Task: estimate the PBE result for alpha-Li<sub>2</sub>O (+1.6% biaxial strain in the (111) plane).
Answer: strain-induced change in total energy 2.198 meV atom⁻¹ and average of the two in-plane principal stresses (tension taken as positive) 2.577 GPa

Measurements on FeSi (B20, P213) find a band gap of 0.06 eV (approximate value).
Task: estimate the PW91 result for FeSi [P6/mmm].
Answer: calculated band gap 0.0 eV

Q: What does revTPSS give for Ti8Si5Ge3 [Cm] (at 8 GPa)?
A: The calculated band gap is 0.0 eV.

Q: What does PBE+D3(BJ) give for WTiS<sub>2</sub>Se<sub>2</sub> [Cm]?
A: The average distance from the Ti site to its 6 nearest neighbors is 2.478 Å.

Task: estimate the LDA result for Ag<sub>2</sub>CuSn [P3m1] (at 5 GPa).
Answer: calculated band gap 0.0 eV

Task: estimate the MACE-MPA-0+D3(BJ) (machine-learned potential) result for Na<sub>2</sub>TaNbO<sub>6</sub> [P4/mmm].
Answer: formation enthalpy -2.7 eV atom⁻¹

Q: What does B3LYP give for TiGeO<sub>4</sub> [Cmmm] (+1% biaxial strain in the (100) plane)?
A: The calculated min. direct gap is 2.976 eV.

Q: What does GFN1-xTB (tight binding) give for AlGaPAs [C2]?
A: The energy difference ΔE with respect to the P-4m2 ordered configuration is -14.42 meV atom⁻¹.

Task: estimate the PBE result for ZrMoO<sub>5</sub> [Pm] (-0.5% biaxial strain in the (010) plane) (remark: doubtful: the k-points may have missed a band edge, or a crossing of bands).
Answer: effective mass of electrons 0.77 mₑ

Q: What does r²SCAN give for a nanosheet of WAsBr?
A: The lowest optical-branch frequency at the BZ center (negative for an imaginary mode) is 138.3 1/cm.

Task: estimate the PBEsol result for Sr<sub>2</sub>AlTaSe<sub>6</sub> [C2/m].
Answer: formation enthalpy -1.1 eV atom⁻¹

Task: estimate the SevenNet-0 (machine-learned potential) result for BiFe2SbO6 [Cm] (+1% biaxial strain in the (100) plane).
Answer: cell volume per atom 14 Å³/atom

Task: estimate the LDA result for YScInN<sub>3</sub> [P3m1] (remark: doubtful: it includes the strain energy of another functional's geometry).
Answer: formation enthalpy -1.4 eV atom⁻¹

Q: What does PBEsol give for a sheet of FeCl2?
A: The mean nearest-neighbour distance is 2.422 Å, the separation of the outermost nuclei along the surface normal is 2.805 Å, the unit-cell edge length a is 3.421 Å and the average distance from the Fe site to its 6 nearest neighbors is 2.422 Å.

Q: What does PBEsol give for NbNiAl<sub>2</sub> [I-4m2] (remark: without LO-TO splitting)?
A: The highest phonon wavenumber at q = 0 (without LO–TO splitting) is 372 1/cm.

Task: estimate the PBEsol result for MoReTe<sub>4</sub> [P-6m2] (at 3 GPa).
Answer: N(E) within ~0.2 eV of E<sub>F</sub> 0.576 states/eV per atom and highest spin moment of any atom 0.000 μ_B

Q: What does PBEsol give for LiAg<sub>2</sub> [P6/mmm]?
A: The N(E) within ~0.2 eV of E<sub>F</sub> is 0.282 states/eV per atom and the average electron speed at the Fermi level is 11.14 10⁵ m/s.

Task: estimate the vdW-DF-cx result for CaCl2-type CaBr2 [Pnnm] (+2.4% biaxial strain in the (100) plane).
Answer: effective mass of electrons 0.80 mₑ

Task: estimate the PBEsol result for AgCuTa<sub>2</sub>O<sub>6</sub> [R32] (-0.5% uniaxial strain along [0001]).
Answer: mean ε<sub>trans</sub> 0.178 %

Task: estimate the PBEsol result for Zr<sub>3</sub>Ag<sub>3</sub>Au<sub>2</sub> [Pmm2].
Answer: D<sub>calc</sub> 11.14 g cm⁻³, mean nearest-neighbour distance 2.876 Å, unit-cell edge length a 4.820 Å, lattice constant b 5.798 Å, c 5.286 Å and average distance from the Au site to its 12 nearest neighbors 2.959 Å

Task: estimate the PBE result for VTiCN [P4/mmm].
Answer: formation enthalpy -1.0 eV atom⁻¹

In the lab, SrTiO3 (Pm-3m) shows a bulk modulus of 174.1 GPa (adiabatic).
Task: estimate the r²SCAN result for cubic SrTiO3 [Pm-3m].
Answer: bulk modulus B 188 GPa

Task: estimate the PBE result for BaMnAsBi [I4/mmm].
Answer: bulk modulus B 41 GPa

Q: What does PBE give for Hf<sub>3</sub>P<sub>2</sub>S<sub>3</sub> [P-62m] (-1.5% biaxial strain in the (0001) plane)?
A: The unit-cell edge length a is 6.999 Å, the c is 3.595 Å, the D<sub>calc</sub> is 7.550 g cm⁻³, the mean nearest-neighbour distance is 2.542 Å, the shortest Hf–neighbor distance in the first coordination shell is 2.459 Å and the d<sub>max</sub> from Hf to its first coordination shell is 2.789 Å.